DFT results

DFT-r2SCAN run on ZrNb3CN3 (P3m1), (11-20) surface plane, 6.1 Å film finished: calculated band gap = 0.00 eV